DFT results

gas-phase dissociative ionization e⁻ + HfMe(OMe) → Hf(OMe) + CH3⁺ + 2 e⁻ by CCSD(T)//ωB97X-D3(BJ) (remark: not checked against measurements) -> thermochemical threshold energy at 0 K 12.73 eV
reaction Ir(CH3C(O)CHC(CH2)O)(CO)2* → Ir(CO)2* + CH3C(O)CHC(CH2)O* on Si-terminated IrSi(011) (axes b < a < c) by r²SCAN+rVV10//rev-vdW-DF2 (remark: the same calculation in rev-vdW-DF2 missed its lab check; a bond is so stretched that an adsorbate may be little more than its pieces) -> activation barrier from the adsorbed reactant 0.60 eV
restructured a-InGaZnO4 with OH groups after adsorption of 5.2 HF molecules per nm², surface area of 1.16 nm² per cell by r²SCAN+rVV10 (remark: a rebuilt layer, which a real surface needn't reach; one patch of a glass that a learned potential made) -> mean Bader charge before the modification (surface O bonded to 1 H of the added atoms) -1.26 e, mean Bader charge after the modification (surface O bonded to 1 H of the added atoms) -1.27 e, mean length of the intact back bonds to Ga, In, Zn before the modification (surface O bonded to 1 H of the added atoms) 1.969 Å, mean length of the intact back bonds to Ga, In, Zn after the modification (surface O bonded to 1 H of the added atoms) 2.061 Å
clean copper (111) surface, ordered monolayer of the phosphonic acid C12H24F3O3P (R-PO(OH)2 → RPO3H* + ½ H2, R = 12,12,12-trifluorododecyl), areal density 3.64 nm⁻², 1-molecule supercell by rev-vdW-DF2 (remark: not checked against measurements) -> reaction energy per molecule (from the uncoated surface and the gas, negative if favourable) -2.25 eV, reaction energy per area (from the uncoated surface and the gas, negative if favourable) -8.2 eV/nm², work function of the uncoated surface 5.07 eV
gas-phase reaction Mn(mmp)2 → Mn(mmp) + mmp, mmp: 1-methoxy-2-methyl-2-propoxo by PBE0-D3(BJ) (remark: not checked against measurements) -> bond dissociation enthalpy at 298 K 399.8 kJ/mol, reaction entropy at 298 K and 1 bar 210 J/(mol K)
amorphous In-Ga-Zn-O (In:Ga:Zn = 5:1:3), O atom (neighbours Ga at 1.86 Å (which has 4 O), Zn at 1.99 Å (4 O), In at 2.20 Å (6 O), In at 2.22 Å (5 O); 3.96 Å from the defect) at an O vacancy holding one H (charge +1; as H on metal; the missing O was bonded to 3 In and 1 Zn; nearest metals In at 2.0 Å, In at 2.2 Å, Zn at 2.2 Å, In at 2.7 Å and In at 3.5 Å) by HSE06 ΔSCF on r²SCAN geometries (remark: not checked against measurements; a learned potential made the glass; without the cell's charged background, about 0.2 eV higher per unit of positive charge) -> core-level O 1s binding-energy shift (relative to its element's mean in the defect-free film) 0.60 eV
surface reaction HF_ads + O_ads → OH_ads + F_ads on Mo(321) by optB88-vdW//rev-vdW-DF2 (remark: the same calculation in rev-vdW-DF2 missed its lab check) -> activation barrier from the separately adsorbed reactants 0.00 eV
diamond (C), O–O complex (OC–OC), global-minimum configuration found for each charge state by HSE06 hybrid DFT (remark: the spin is unsure) -> change in formation energy at a hydrostatic volume change of -1.5% (charge 0) 263 meV, change in formation energy at a hydrostatic volume change of +1.5% (charge 0) -262 meV, change in formation energy at -2% biaxial strain in the (001) plane in the most favourable orientation (charge 0) 45 meV, change in formation energy at +2% biaxial strain in the (001) plane in the most favourable orientation (charge 0) -912 meV, change in formation energy at -1% strain under uniaxial stress along [110] in the most favourable orientation (charge 0) -133 meV, change in formation energy at +1% strain under uniaxial stress along [110] in the most favourable orientation (charge 0) -284 meV